{"compound": "CuCoO2", "space_group": "P6_3/mmc", "system": "temperature: 300", "method": "Boltzmann equation in PET-MAD, on a structure that the potential relaxed and DFT didn't", "directionally averaged lattice contribution to the thermal conductivity at 300 K (MLFF + BTE) [W/m·K]": 98.48, "κ_L along the highest-κ_L direction (BTE, MLIP, 300 K) [W/m·K]": 102.72, "LTC in the most thermally resistive direction at 300 K from the phonon Boltzmann equation with MLIP force constants [W/m·K]": 89.99, "max-to-min anisotropy ratio of the phonon thermal conductivity at 300 K from BTE calculations with a machine-learned force field": 1.14, "average isotopically pure lattice thermal conductivity at 300 K (BTE, machine-learning potential) [W/m·K]": 101.61, "mean frequency-normalised phonon linewidth at 300 K from MLIP-based Boltzmann transport [%]": 2.10}
{"compound": "Sc3AsSe3", "space_group": "I4_132", "system": "temperature: 300", "method": "Boltzmann equation in PET-MAD, on a structure that the potential relaxed and DFT didn't", "directionally averaged lattice contribution to the thermal conductivity at 300 K (MLFF + BTE) [W/m·K]": 5.16, "κ_L along the highest-κ_L direction (BTE, MLIP, 300 K) [W/m·K]": 5.16, "LTC in the most thermally resistive direction at 300 K from the phonon Boltzmann equation with MLIP force constants [W/m·K]": 5.16, "max-to-min anisotropy ratio of the phonon thermal conductivity at 300 K from BTE calculations with a machine-learned force field": 1.00, "average isotopically pure lattice thermal conductivity at 300 K (BTE, machine-learning potential) [W/m·K]": 5.24, "mean frequency-normalised phonon linewidth at 300 K from MLIP-based Boltzmann transport [%]": 0.95}
{"compound": "Ca3Sb2O6", "space_group": "P2_1/c", "system": "temperature: 300", "method": "Boltzmann equation in PET-MAD, on a structure that the potential relaxed and DFT didn't", "directionally averaged lattice contribution to the thermal conductivity at 300 K (MLFF + BTE) [W/m·K]": 1.51, "κ_L along the highest-κ_L direction (BTE, MLIP, 300 K) [W/m·K]": 1.81, "LTC in the most thermally resistive direction at 300 K from the phonon Boltzmann equation with MLIP force constants [W/m·K]": 1.33, "max-to-min anisotropy ratio of the phonon thermal conductivity at 300 K from BTE calculations with a machine-learned force field": 1.35, "average isotopically pure lattice thermal conductivity at 300 K (BTE, machine-learning potential) [W/m·K]": 1.51, "mean frequency-normalised phonon linewidth at 300 K from MLIP-based Boltzmann transport [%]": 3.26}
{"compound": "AuGaO2", "space_group": "R-3m", "system": "temperature: 300, grain: 50", "method": "Boltzmann equation in PET-MAD, on a structure that the potential relaxed and DFT didn't", "directionally averaged lattice contribution to the thermal conductivity at 300 K (MLFF + BTE) [W/m·K]": 22.99, "κ_L along the highest-κ_L direction (BTE, MLIP, 300 K) [W/m·K]": 30.65, "LTC in the most thermally resistive direction at 300 K from the phonon Boltzmann equation with MLIP force constants [W/m·K]": 19.16, "max-to-min anisotropy ratio of the phonon thermal conductivity at 300 K from BTE calculations with a machine-learned force field": 1.60, "average isotopically pure lattice thermal conductivity at 300 K (BTE, machine-learning potential) [W/m·K]": 23.10, "mean frequency-normalised phonon linewidth at 300 K from MLIP-based Boltzmann transport [%]": 1.55}
{"compound": "Zn2AsN3", "space_group": "Cmc2_1", "system": "temperature: 300", "method": "Boltzmann equation in PET-MAD, on a structure that the potential relaxed and DFT didn't", "directionally averaged lattice contribution to the thermal conductivity at 300 K (MLFF + BTE) [W/m·K]": 40.88, "κ_L along the highest-κ_L direction (BTE, MLIP, 300 K) [W/m·K]": 42.37, "LTC in the most thermally resistive direction at 300 K from the phonon Boltzmann equation with MLIP force constants [W/m·K]": 39.72, "max-to-min anisotropy ratio of the phonon thermal conductivity at 300 K from BTE calculations with a machine-learned force field": 1.07, "average isotopically pure lattice thermal conductivity at 300 K (BTE, machine-learning potential) [W/m·K]": 42.90, "mean frequency-normalised phonon linewidth at 300 K from MLIP-based Boltzmann transport [%]": 0.92}
{"compound": "Rb6Zn3V4S16", "space_group": "I-43d", "system": "temperature: 300", "method": "Boltzmann equation in PET-MAD, on a structure that the potential relaxed and DFT didn't", "directionally averaged lattice contribution to the thermal conductivity at 300 K (MLFF + BTE) [W/m·K]": 0.55, "κ_L along the highest-κ_L direction (BTE, MLIP, 300 K) [W/m·K]": 0.55, "LTC in the most thermally resistive direction at 300 K from the phonon Boltzmann equation with MLIP force constants [W/m·K]": 0.55, "max-to-min anisotropy ratio of the phonon thermal conductivity at 300 K from BTE calculations with a machine-learned force field": 1.00, "average isotopically pure lattice thermal conductivity at 300 K (BTE, machine-learning potential) [W/m·K]": 0.56, "mean frequency-normalised phonon linewidth at 300 K from MLIP-based Boltzmann transport [%]": 5.57}
{"compound": "MgNb2O4", "space_group": "Pnnm", "system": "temperature: 300", "method": "Boltzmann equation in PET-MAD, on a structure that the potential relaxed and DFT didn't", "directionally averaged lattice contribution to the thermal conductivity at 300 K (MLFF + BTE) [W/m·K]": 27.58, "κ_L along the highest-κ_L direction (BTE, MLIP, 300 K) [W/m·K]": 41.90, "LTC in the most thermally resistive direction at 300 K from the phonon Boltzmann equation with MLIP force constants [W/m·K]": 9.00, "max-to-min anisotropy ratio of the phonon thermal conductivity at 300 K from BTE calculations with a machine-learned force field": 4.66, "average isotopically pure lattice thermal conductivity at 300 K (BTE, machine-learning potential) [W/m·K]": 28.02, "mean frequency-normalised phonon linewidth at 300 K from MLIP-based Boltzmann transport [%]": 0.63}
{"compound": "CaBeAsF", "space_group": "P4/nmm", "system": "temperature: 300", "method": "Boltzmann equation in PET-MAD, on a structure that the potential relaxed and DFT didn't", "directionally averaged lattice contribution to the thermal conductivity at 300 K (MLFF + BTE) [W/m·K]": 10.63, "κ_L along the highest-κ_L direction (BTE, MLIP, 300 K) [W/m·K]": 13.03, "LTC in the most thermally resistive direction at 300 K from the phonon Boltzmann equation with MLIP force constants [W/m·K]": 5.82, "max-to-min anisotropy ratio of the phonon thermal conductivity at 300 K from BTE calculations with a machine-learned force field": 2.24, "average isotopically pure lattice thermal conductivity at 300 K (BTE, machine-learning potential) [W/m·K]": 10.70, "mean frequency-normalised phonon linewidth at 300 K from MLIP-based Boltzmann transport [%]": 1.16}
{"compound": "IrPTe", "space_group": "Pmn2_1", "system": "temperature: 300", "method": "Boltzmann equation in PET-MAD, on a structure that the potential relaxed and DFT didn't", "directionally averaged lattice contribution to the thermal conductivity at 300 K (MLFF + BTE) [W/m·K]": 37.72, "κ_L along the highest-κ_L direction (BTE, MLIP, 300 K) [W/m·K]": 44.95, "LTC in the most thermally resistive direction at 300 K from the phonon Boltzmann equation with MLIP force constants [W/m·K]": 30.85, "max-to-min anisotropy ratio of the phonon thermal conductivity at 300 K from BTE calculations with a machine-learned force field": 1.46, "average isotopically pure lattice thermal conductivity at 300 K (BTE, machine-learning potential) [W/m·K]": 39.89, "mean frequency-normalised phonon linewidth at 300 K from MLIP-based Boltzmann transport [%]": 0.24}
{"compound": "CuPdO2", "space_group": "Pmmm", "system": "temperature: 300", "method": "Boltzmann equation in PET-OMat, on a structure that the potential relaxed and DFT didn't", "directionally averaged lattice contribution to the thermal conductivity at 300 K (MLFF + BTE) [W/m·K]": 35.67, "κ_L along the highest-κ_L direction (BTE, MLIP, 300 K) [W/m·K]": 48.00, "LTC in the most thermally resistive direction at 300 K from the phonon Boltzmann equation with MLIP force constants [W/m·K]": 28.69, "max-to-min anisotropy ratio of the phonon thermal conductivity at 300 K from BTE calculations with a machine-learned force field": 1.67, "average isotopically pure lattice thermal conductivity at 300 K (BTE, machine-learning potential) [W/m·K]": 37.79, "mean frequency-normalised phonon linewidth at 300 K from MLIP-based Boltzmann transport [%]": 0.93}
{"compound": "CsSc2SbO6", "space_group": "R-3", "system": "temperature: 300", "method": "Boltzmann equation in PET-MAD, on a structure that the potential relaxed and DFT didn't", "directionally averaged lattice contribution to the thermal conductivity at 300 K (MLFF + BTE) [W/m·K]": 4.76, "κ_L along the highest-κ_L direction (BTE, MLIP, 300 K) [W/m·K]": 6.73, "LTC in the most thermally resistive direction at 300 K from the phonon Boltzmann equation with MLIP force constants [W/m·K]": 0.82, "max-to-min anisotropy ratio of the phonon thermal conductivity at 300 K from BTE calculations with a machine-learned force field": 8.26, "average isotopically pure lattice thermal conductivity at 300 K (BTE, machine-learning potential) [W/m·K]": 4.77, "mean frequency-normalised phonon linewidth at 300 K from MLIP-based Boltzmann transport [%]": 2.10}
{"compound": "NaF", "space_group": "P6_3/mmc", "system": "temperature: 300", "method": "Boltzmann equation in PET-MAD, on a structure that the potential relaxed and DFT didn't", "directionally averaged lattice contribution to the thermal conductivity at 300 K (MLFF + BTE) [W/m·K]": 9.16, "κ_L along the highest-κ_L direction (BTE, MLIP, 300 K) [W/m·K]": 9.44, "LTC in the most thermally resistive direction at 300 K from the phonon Boltzmann equation with MLIP force constants [W/m·K]": 8.58, "max-to-min anisotropy ratio of the phonon thermal conductivity at 300 K from BTE calculations with a machine-learned force field": 1.10, "average isotopically pure lattice thermal conductivity at 300 K (BTE, machine-learning potential) [W/m·K]": 9.16, "mean frequency-normalised phonon linewidth at 300 K from MLIP-based Boltzmann transport [%]": 2.77, "lab value": "NaF (Fm-3m): thermal conductivity 21.1 W/(m K) (single crystal, 298 K)"}
{"compound": "Sr4Bi2Te", "space_group": "I-42d", "system": "temperature: 300", "method": "Boltzmann equation in PET-MAD, on a structure that the potential relaxed and DFT didn't", "directionally averaged lattice contribution to the thermal conductivity at 300 K (MLFF + BTE) [W/m·K]": 1.05, "κ_L along the highest-κ_L direction (BTE, MLIP, 300 K) [W/m·K]": 1.08, "LTC in the most thermally resistive direction at 300 K from the phonon Boltzmann equation with MLIP force constants [W/m·K]": 1.04, "max-to-min anisotropy ratio of the phonon thermal conductivity at 300 K from BTE calculations with a machine-learned force field": 1.04, "average isotopically pure lattice thermal conductivity at 300 K (BTE, machine-learning potential) [W/m·K]": 1.06, "mean frequency-normalised phonon linewidth at 300 K from MLIP-based Boltzmann transport [%]": 1.85}
{"compound": "TaNiGa", "space_group": "F-43m", "system": "temperature: 300", "method": "Boltzmann equation in PET-MAD, on a structure that the potential relaxed and DFT didn't", "directionally averaged lattice contribution to the thermal conductivity at 300 K (MLFF + BTE) [W/m·K]": 20.35, "κ_L along the highest-κ_L direction (BTE, MLIP, 300 K) [W/m·K]": 20.35, "LTC in the most thermally resistive direction at 300 K from the phonon Boltzmann equation with MLIP force constants [W/m·K]": 20.35, "max-to-min anisotropy ratio of the phonon thermal conductivity at 300 K from BTE calculations with a machine-learned force field": 1.00, "average isotopically pure lattice thermal conductivity at 300 K (BTE, machine-learning potential) [W/m·K]": 20.58, "mean frequency-normalised phonon linewidth at 300 K from MLIP-based Boltzmann transport [%]": 0.60}
{"compound": "MgBeSe2", "space_group": "I-42d", "system": "temperature: 300", "method": "Boltzmann equation in PET-MAD, on a structure that the potential relaxed and DFT didn't", "directionally averaged lattice contribution to the thermal conductivity at 300 K (MLFF + BTE) [W/m·K]": 20.37, "κ_L along the highest-κ_L direction (BTE, MLIP, 300 K) [W/m·K]": 21.28, "LTC in the most thermally resistive direction at 300 K from the phonon Boltzmann equation with MLIP force constants [W/m·K]": 18.53, "max-to-min anisotropy ratio of the phonon thermal conductivity at 300 K from BTE calculations with a machine-learned force field": 1.15, "average isotopically pure lattice thermal conductivity at 300 K (BTE, machine-learning potential) [W/m·K]": 22.49, "mean frequency-normalised phonon linewidth at 300 K from MLIP-based Boltzmann transport [%]": 0.56}
{"compound": "NbV3P4O20", "space_group": "I4", "system": "temperature: 300", "method": "Boltzmann equation in PET-MAD, on a structure that the potential relaxed and DFT didn't", "directionally averaged lattice contribution to the thermal conductivity at 300 K (MLFF + BTE) [W/m·K]": 6.84, "κ_L along the highest-κ_L direction (BTE, MLIP, 300 K) [W/m·K]": 8.86, "LTC in the most thermally resistive direction at 300 K from the phonon Boltzmann equation with MLIP force constants [W/m·K]": 2.80, "max-to-min anisotropy ratio of the phonon thermal conductivity at 300 K from BTE calculations with a machine-learned force field": 3.17, "average isotopically pure lattice thermal conductivity at 300 K (BTE, machine-learning potential) [W/m·K]": 6.84, "mean frequency-normalised phonon linewidth at 300 K from MLIP-based Boltzmann transport [%]": 1.36}